DFT results

* intermetallic HfTi3Mo2Pt2 (No. 107), -1.2% isotropic strain within the (110) plane: PBEsol density of states within about 0.2 eV of the Fermi level 0.665 states/eV per atom, energy relative to the unstrained cell 3.840 meV/atom, mean in-plane stress, positive in tension -3.375 GPa